r2SCAN meta-GGA run on α-TeO2 (space group P41212), interstitial Pd (remark: the spin is unsure; a lower state may be missing) finished: local moment on the Pd atom (charge +1, in its PAW sphere) = 0.60 μB